Calculations on monoclinic InSb2S4I in C2/m, monoclinic with HSE yield a theoretical least direct gap of 1.54 eV. With HSE, we obtain for tetragonal AgAlSiTe4 in I-4, tetragonal a theoretical least direct gap of 2.43 eV.